Relaxed structures from a DFT study of Te on As's site at the Ga core of the perfect 60° dislocation in GaAs (F-43m)

They can include metastable forms and reference structures, such as a clean host or a free molecule. Learned potentials proposed many of the starting structures, and made any amorphous part.

The defect in the dipole's cell (As287Ga288Te, charge +1), relaxed in r2SCAN:
576
Lattice="18.9511 -19.7375 -0.8986 22.6495 19.7375 0.508 0 0 16.0337" pbc="T T T"
As 24.789 -0.446 -0.225
Ga 26.949 0.575 -0.121
As 23.018 -3.712 0.014
Ga 18.336 -2.88 -0.001
Ga 25.325 -2.884 0.031
Ga 23.181 -6.179 0.146
As 16.102 -3.755 0.087
As 20.649 -16.859 0.212
Ga 23.03 -16.028 0.208
As 23.191 -13.562 0.238
As 25.607 -10.284 0.234
Ga 20.931 -9.455 0.225
As 20.876 -6.993 0.166
As 27.958 -6.941 0.216
Ga 16.271 -6.194 0.225
As 30.365 -3.488 0.243
Ga 16.135 -16.03 0.271
As 16.282 -13.577 0.329
Ga 25.555 -12.775 0.254
Ga 18.587 -12.739 0.268
As 18.627 -10.284 0.269
Ga 27.953 -9.461 0.276
Ga 30.308 -6.046 0.295
Ga 14.074 -9.477 0.388
As 14.015 -7.056 0.392
Ga 11.646 -3.018 0.419
As 11.138 -0.643 0.386
As 11.789 -10.284 0.513
Ga 32.915 -2.752 0.504
Ga 9.477 -6.367 0.623
As 7.163 -7.045 0.727
As 9.472 -3.986 0.747
As 40.431 -0.434 0.667
Ga 35.945 0.45 0.705
As 33.533 -0.331 0.766
As 36.47 2.874 0.84
Ga 5.171 -2.856 0.878
Ga 1.204 0.444 1.05
Ga 32.147 3.978 1.011
Ga 34.451 7.05 0.963
As 5.71 -0.441 1.075
Ga 8.135 0.327 1.069
As 8.823 2.739 1.14
As 29.91 3.114 1.138
As 32.136 6.365 1.06
Ga 27.559 7.089 1.245
Ga 29.816 10.287 1.166
Ga 11.356 3.443 1.265
As 11.315 5.995 1.252
Ga 13.65 6.914 1.327
As 13.658 9.436 1.279
As 27.522 9.505 1.259
Ga 25.332 13.592 1.341
Ga 25.425 3.771 1.426
As 18.402 6.153 1.406
As 25.308 6.209 1.356
Ga 20.705 6.987 1.403
As 20.667 9.447 1.376
Ga 16.001 10.265 1.351
Ga 22.97 10.288 1.351
As 23.027 12.743 1.382
As 16.066 12.755 1.359
Ga 18.426 13.556 1.399
As 25.504 16.042 1.422
As 14.445 -0.547 1.542
As 16.249 2.832 1.46
As 23.202 2.863 1.502
Ga 18.547 3.688 1.489
As 18.626 16.021 1.463
Ga 21.002 16.868 1.468
Ga 16.671 0.385 1.666
Ga 23.593 0.423 1.741
As 21.347 -0.444 1.751
As 28.282 -0.354 1.797
As 19.52 -3.719 2.025
Ga 21.793 -2.884 1.989
As 26.599 -3.667 2.076
Ga 14.933 -2.93 2.073
Ga 28.937 -2.794 2.139
Ga 30.279 0.915 2.072
Ga 19.545 -16.021 2.225
Ga 22.044 -12.737 2.243
As 22.095 -10.271 2.232
Ga 24.425 -9.461 2.228
As 17.423 -7.014 2.229
As 24.389 -6.983 2.166
Ga 19.7 -6.174 2.162
Ga 26.715 -6.153 2.194
As 17.207 -16.88 2.262
As 19.714 -13.563 2.265
Ga 15.188 -12.725 2.347
As 29.119 -10.33 2.299
Ga 17.488 -9.459 2.278
As 31.484 -6.909 2.326
As 15.203 -10.292 2.377
Ga 12.873 -6.263 2.414
As 12.751 -3.851 2.402
Ga 10.643 -9.517 2.54
Ga 33.859 -6.133 2.46
As 34.025 -3.646 2.521
As 10.616 -7.12 2.6
Ga 36.463 -2.863 2.576
As 36.984 -0.433 2.698
Ga 39.366 0.425 2.683
Ga 6.075 -6.204 2.756
Ga 8.462 -3.095 2.794
Ga 32.582 0.738 2.794
As 6.159 -3.775 2.857
Ga 35.473 3.796 2.865
As 35.545 6.216 2.945
As 2.273 -0.414 3.048
As 33.179 3.092 2.982
As 9.049 -0.729 3.096
Ga 4.652 0.435 3.078
As 5.207 2.862 3.109
Ga 7.655 3.615 3.139
Ga 31 7.122 3.088
As 30.967 9.521 3.146
Ga 28.76 3.911 3.162
As 7.761 6.106 3.164
As 28.72 6.317 3.225
Ga 10.14 6.878 3.236
As 12.666 2.701 3.307
As 24.109 9.467 3.348
Ga 12.49 10.298 3.267
Ga 26.392 10.314 3.279
As 26.426 12.747 3.329
Ga 13.145 0.231 3.424
As 26.595 2.923 3.418
Ga 14.984 3.632 3.422
As 14.877 6.118 3.355
As 21.878 6.165 3.41
Ga 17.202 6.965 3.397
Ga 24.151 7.022 3.363
As 17.178 9.442 3.363
Ga 19.506 10.266 3.381
As 19.572 12.731 3.401
Ga 21.9 13.569 3.395
Ga 24.435 16.892 3.442
As 19.759 2.859 3.518
Ga 22.028 3.71 3.49
As 22.098 16.026 3.463
As 17.892 -0.448 3.719
Ga 20.146 0.413 3.713
Ga 27.031 0.508 3.736
As 24.817 -0.432 3.777
As 23.013 -3.711 4.024
Ga 18.335 -2.881 4.007
Ga 25.313 -2.87 4.032
As 16.101 -3.756 4.095
As 20.65 -16.859 4.221
Ga 23.03 -16.027 4.217
As 23.192 -13.56 4.247
As 25.608 -10.28 4.242
Ga 20.93 -9.455 4.233
As 20.875 -6.994 4.174
As 27.959 -6.928 4.222
Ga 16.27 -6.195 4.233
Ga 23.18 -6.176 4.154
As 30.337 -3.439 4.206
Ga 16.131 -16.031 4.279
As 16.28 -13.578 4.337
Ga 25.556 -12.772 4.262
Ga 18.585 -12.74 4.276
As 18.626 -10.285 4.277
Ga 27.954 -9.451 4.283
Ga 30.298 -6.002 4.288
Ga 14.073 -9.478 4.396
As 14.014 -7.057 4.4
Ga 11.646 -3.018 4.427
As 11.138 -0.644 4.394
As 11.788 -10.285 4.521
Ga 32.881 -2.736 4.51
Ga 9.477 -6.368 4.631
As 7.163 -7.047 4.735
As 40.433 -0.435 4.678
Ga 35.921 0.451 4.708
As 9.472 -3.986 4.755
As 33.505 -0.315 4.753
As 36.467 2.872 4.848
Ga 5.171 -2.856 4.886
Ga 32.142 3.977 5.017
Ga 34.45 7.048 4.97
As 5.71 -0.441 5.084
Ga 8.135 0.328 5.078
Ga 1.205 0.444 5.059
As 8.824 2.74 5.149
As 29.906 3.112 5.144
As 32.135 6.364 5.068
Ga 27.56 7.083 5.245
Ga 29.816 10.285 5.173
Ga 11.356 3.443 5.274
As 11.316 5.995 5.261
Ga 13.65 6.914 5.338
As 13.66 9.435 5.29
As 27.523 9.501 5.264
Ga 25.332 13.593 5.35
Ga 25.434 3.758 5.411
As 18.401 6.153 5.414
As 25.31 6.2 5.357
Ga 20.704 6.987 5.409
As 20.667 9.448 5.384
Ga 16.002 10.267 5.36
Ga 22.968 10.292 5.358
As 23.026 12.746 5.39
As 16.066 12.756 5.369
Ga 18.426 13.556 5.409
As 25.504 16.043 5.43
As 16.248 2.832 5.468
As 23.204 2.866 5.505
Ga 18.545 3.688 5.495
As 18.626 16.021 5.474
Ga 21.001 16.867 5.478
As 14.442 -0.548 5.551
Ga 16.667 0.384 5.674
Ga 23.606 0.427 5.733
As 21.356 -0.441 5.754
As 28.278 -0.357 5.767
As 19.518 -3.718 6.034
Ga 21.789 -2.881 5.995
As 26.602 -3.66 6.075
Ga 14.933 -2.931 6.082
Ga 28.943 -2.775 6.135
Ga 30.27 0.909 6.076
Ga 19.543 -16.021 6.233
As 22.095 -10.27 6.24
Ga 24.425 -9.459 6.236
As 17.423 -7.014 6.238
As 24.389 -6.981 6.173
Ga 19.7 -6.173 6.17
Ga 26.714 -6.144 6.199
As 17.205 -16.88 6.27
As 19.713 -13.563 6.273
Ga 22.043 -12.736 6.251
As 29.119 -10.325 6.305
Ga 17.487 -9.459 6.286
As 31.477 -6.89 6.321
Ga 15.187 -12.726 6.355
As 15.202 -10.293 6.385
Ga 12.873 -6.263 6.422
As 12.751 -3.851 6.41
Ga 10.643 -9.517 6.548
Ga 33.854 -6.124 6.466
As 34.015 -3.637 6.52
As 10.616 -7.12 6.608
Ga 36.455 -2.86 6.582
As 36.973 -0.43 6.7
Ga 39.359 0.425 6.689
Ga 6.076 -6.204 6.763
Ga 8.462 -3.095 6.802
Ga 32.572 0.735 6.8
As 6.16 -3.775 6.865
Ga 35.469 3.795 6.872
As 33.176 3.089 6.988
As 35.544 6.215 6.952
As 9.05 -0.729 7.104
As 2.275 -0.414 7.057
Ga 4.653 0.436 7.087
As 5.208 2.862 7.117
Ga 7.656 3.616 7.147
Ga 31 7.124 7.094
Ga 28.758 3.917 7.159
As 7.762 6.108 7.172
As 28.72 6.32 7.231
Ga 10.14 6.882 7.244
As 30.967 9.522 7.154
As 12.667 2.7 7.316
Ga 12.487 10.311 7.27
Ga 26.393 10.313 7.285
As 26.426 12.746 7.336
Ga 13.145 0.231 7.434
As 26.593 2.929 7.416
Ga 14.984 3.631 7.43
As 14.878 6.117 7.364
As 21.878 6.167 7.416
Ga 17.203 6.965 7.406
Ga 24.15 7.027 7.358
As 17.18 9.442 7.372
As 24.109 9.47 7.352
Ga 19.507 10.265 7.389
As 19.572 12.73 7.409
Ga 21.901 13.568 7.405
As 19.757 2.86 7.523
Ga 22.026 3.712 7.489
As 22.099 16.025 7.472
Ga 24.435 16.892 7.451
As 17.89 -0.448 7.725
Ga 20.143 0.414 7.711
Ga 27.03 0.511 7.691
As 24.816 -0.43 7.777
As 23.013 -3.711 8.029
Ga 18.335 -2.881 8.016
Ga 25.312 -2.869 8.026
As 16.101 -3.756 8.104
As 20.65 -16.859 8.228
Ga 23.03 -16.027 8.225
As 25.608 -10.279 8.25
Ga 20.93 -9.455 8.241
As 20.876 -6.993 8.182
As 27.959 -6.927 8.226
Ga 16.27 -6.195 8.242
Ga 23.181 -6.176 8.16
As 30.337 -3.435 8.212
Ga 16.13 -16.031 8.287
As 16.28 -13.578 8.345
As 23.192 -13.56 8.255
Ga 25.556 -12.772 8.27
Ga 18.585 -12.74 8.284
As 18.627 -10.285 8.285
Ga 27.954 -9.45 8.29
Ga 30.298 -6 8.293
Ga 14.073 -9.477 8.404
As 14.014 -7.056 8.409
Ga 11.646 -3.018 8.436
As 11.138 -0.644 8.404
As 11.789 -10.284 8.529
Ga 32.88 -2.735 8.517
Ga 9.477 -6.367 8.639
As 7.164 -7.045 8.743
As 40.431 -0.435 8.682
Ga 35.92 0.452 8.714
As 9.472 -3.986 8.764
As 33.504 -0.314 8.759
Ga 5.172 -2.856 8.895
As 36.465 2.873 8.856
Ga 32.145 3.98 9.021
Ga 34.45 7.05 8.978
As 5.711 -0.441 9.092
Ga 8.136 0.328 9.086
Ga 1.204 0.444 9.066
As 29.907 3.116 9.143
As 32.135 6.366 9.075
As 8.824 2.74 9.157
Ga 29.817 10.287 9.18
Ga 11.356 3.443 9.282
As 11.316 5.995 9.268
Ga 13.65 6.915 9.343
Ga 27.563 7.087 9.251
As 13.659 9.437 9.291
As 27.524 9.504 9.273
Ga 25.417 3.786 9.388
As 18.403 6.153 9.423
As 25.306 6.219 9.357
Ga 20.706 6.988 9.416
As 20.668 9.447 9.393
Ga 16.001 10.268 9.367
Ga 22.971 10.287 9.368
As 23.028 12.742 9.399
As 16.065 12.758 9.373
Ga 18.425 13.557 9.416
Ga 25.332 13.592 9.358
As 25.505 16.042 9.439
As 16.249 2.832 9.477
As 23.199 2.869 9.508
Ga 18.547 3.688 9.503
As 18.624 16.022 9.478
Ga 21 16.867 9.485
As 14.445 -0.546 9.56
As 28.283 -0.359 9.733
Ga 16.671 0.385 9.683
Ga 23.584 0.428 9.719
As 21.342 -0.444 9.756
As 19.52 -3.719 10.044
Ga 21.793 -2.883 10.002
As 26.599 -3.668 10.074
Ga 14.934 -2.93 10.09
Ga 28.934 -2.79 10.137
Ga 30.271 0.917 10.076
Ga 19.545 -16.021 10.24
As 22.095 -10.27 10.248
Ga 24.425 -9.461 10.244
As 17.423 -7.014 10.246
As 24.389 -6.983 10.18
Ga 19.7 -6.173 10.178
Ga 26.716 -6.154 10.206
As 17.207 -16.88 10.276
As 19.714 -13.563 10.281
Ga 22.044 -12.736 10.259
As 29.12 -10.328 10.312
Ga 17.488 -9.459 10.294
As 31.483 -6.904 10.318
Ga 15.187 -12.725 10.363
As 15.203 -10.292 10.393
Ga 12.874 -6.262 10.431
As 12.751 -3.851 10.419
Ga 33.857 -6.128 10.473
As 34.02 -3.64 10.523
Ga 10.644 -9.515 10.556
As 10.617 -7.119 10.616
Ga 36.459 -2.861 10.589
As 36.978 -0.431 10.703
Ga 39.363 0.425 10.695
Ga 6.076 -6.205 10.772
Ga 8.462 -3.095 10.81
Ga 32.573 0.738 10.804
As 6.16 -3.775 10.873
Ga 35.469 3.796 10.88
As 33.173 3.092 10.996
As 35.544 6.216 10.961
As 9.049 -0.729 11.113
As 2.273 -0.414 11.064
Ga 4.652 0.435 11.094
As 5.208 2.862 11.125
Ga 28.769 3.925 11.15
Ga 31.004 7.128 11.102
Ga 7.655 3.615 11.155
As 7.761 6.107 11.18
As 28.722 6.327 11.24
As 30.968 9.526 11.163
As 12.667 2.701 11.324
Ga 10.14 6.88 11.251
Ga 12.489 10.302 11.274
Ga 26.394 10.312 11.294
As 26.426 12.746 11.345
Ga 13.145 0.231 11.442
As 26.574 2.999 11.406
Ga 14.985 3.633 11.438
As 14.878 6.119 11.371
As 21.878 6.167 11.426
Ga 17.203 6.965 11.413
Ga 24.154 7.018 11.375
As 17.179 9.443 11.379
As 24.111 9.464 11.365
Ga 19.507 10.265 11.398
As 19.572 12.731 11.417
Ga 21.901 13.568 11.413
Ga 26.902 0.598 11.494
As 19.759 2.86 11.533
Ga 22.026 3.714 11.497
As 22.099 16.025 11.478
Ga 24.435 16.891 11.458
As 17.896 -0.447 11.736
Ga 20.151 0.414 11.725
As 24.776 -0.447 11.776
As 23.019 -3.711 12.042
Ga 18.337 -2.88 12.025
Ga 25.327 -2.885 12.032
As 16.102 -3.754 12.113
As 20.65 -16.859 12.236
Ga 23.03 -16.028 12.233
Ga 20.931 -9.455 12.25
As 20.876 -6.993 12.191
As 27.959 -6.937 12.234
Ga 23.183 -6.179 12.169
As 30.359 -3.474 12.199
Ga 16.135 -16.029 12.293
As 23.192 -13.561 12.263
Ga 25.555 -12.775 12.278
Ga 18.586 -12.739 12.292
As 18.627 -10.284 12.294
As 25.607 -10.283 12.258
Ga 27.954 -9.458 12.298
Ga 16.272 -6.193 12.25
Ga 30.309 -6.035 12.293
As 16.281 -13.577 12.353
Ga 14.076 -9.475 12.413
As 14.016 -7.054 12.417
Ga 11.646 -3.018 12.444
As 11.138 -0.644 12.412
As 11.791 -10.281 12.538
Ga 32.898 -2.75 12.528
Ga 9.477 -6.368 12.648
As 40.432 -0.435 12.691
Ga 35.936 0.453 12.719
As 7.163 -7.046 12.752
As 9.472 -3.986 12.772
As 33.517 -0.322 12.755
Ga 5.171 -2.856 12.903
As 36.47 2.875 12.862
Ga 32.148 3.991 13.028
Ga 34.455 7.054 12.986
As 5.71 -0.441 13.1
Ga 8.135 0.327 13.094
Ga 1.204 0.444 13.075
As 32.139 6.375 13.086
As 8.824 2.74 13.165
As 29.895 3.156 13.164
Ga 29.817 10.286 13.19
Ga 11.356 3.443 13.29
As 11.315 5.995 13.276
Ga 27.562 7.085 13.264
As 13.659 9.436 13.301
As 27.523 9.502 13.282
Ga 25.418 3.761 13.438
As 18.402 6.153 13.431
As 25.311 6.201 13.378
Ga 13.65 6.915 13.352
Ga 20.705 6.987 13.427
As 20.668 9.447 13.402
Ga 16.001 10.266 13.375
Ga 22.971 10.288 13.376
As 23.027 12.742 13.407
As 16.066 12.756 13.381
Ga 18.426 13.556 13.424
Ga 25.332 13.592 13.366
As 25.504 16.042 13.447
As 16.25 2.833 13.486
As 23.195 2.87 13.523
Ga 18.548 3.688 13.513
As 18.626 16.021 13.485
Ga 21.002 16.867 13.493
As 14.445 -0.546 13.568
Ga 16.671 0.385 13.692
As 21.359 -0.441 13.772
Te 28.257 -0.379 13.76
Ga 23.604 0.44 13.751
Ga 21.795 -2.882 14.014
As 19.522 -3.717 14.051
As 26.602 -3.692 14.1
Ga 14.934 -2.93 14.099
Ga 30.4 1.024 14.144
Ga 19.544 -16.021 14.249
As 24.383 -6.992 14.191
Ga 19.702 -6.172 14.187
Ga 26.711 -6.178 14.219
Ga 29.012 -3.028 14.196
As 17.206 -16.88 14.286
As 19.713 -13.564 14.289
Ga 22.043 -12.739 14.268
As 22.093 -10.273 14.256
As 29.119 -10.329 14.322
Ga 17.49 -9.457 14.303
Ga 24.423 -9.468 14.253
As 17.425 -7.012 14.255
As 31.481 -6.904 14.339
Ga 15.193 -12.721 14.372
As 15.205 -10.289 14.402
Ga 12.874 -6.262 14.439
As 12.751 -3.851 14.427
Ga 33.858 -6.136 14.483
As 34.029 -3.648 14.535
Ga 10.644 -9.515 14.566
As 10.616 -7.119 14.625
Ga 36.466 -2.861 14.598
As 36.979 -0.43 14.714
Ga 39.364 0.426 14.704
Ga 6.075 -6.205 14.781
Ga 8.462 -3.095 14.819
Ga 32.693 0.738 14.829
As 6.159 -3.775 14.882
Ga 35.487 3.806 14.888
As 33.191 3.111 15.003
As 35.549 6.224 14.97
As 9.049 -0.729 15.121
As 2.273 -0.414 15.073
Ga 4.652 0.435 15.103
As 5.208 2.862 15.134
Ga 31.002 7.127 15.115
Ga 7.655 3.615 15.164
Ga 28.764 3.933 15.2
As 7.761 6.106 15.189
As 30.968 9.525 15.172
As 12.667 2.701 15.332
As 28.718 6.332 15.255
Ga 10.14 6.878 15.26
Ga 12.489 10.301 15.287
Ga 26.393 10.312 15.303
Ga 14.985 3.632 15.447
As 14.877 6.118 15.38
As 21.878 6.166 15.436
Ga 17.202 6.965 15.423
Ga 24.153 7.019 15.387
As 17.179 9.442 15.388
As 24.111 9.465 15.373
Ga 19.506 10.265 15.406
As 19.572 12.73 15.425
As 26.426 12.745 15.354
Ga 21.901 13.568 15.421
Ga 13.145 0.231 15.45
As 19.759 2.859 15.543
As 26.59 2.959 15.456
Ga 22.027 3.712 15.519
As 22.099 16.025 15.487
Ga 24.435 16.891 15.467
As 17.896 -0.448 15.743
Ga 20.151 0.413 15.735
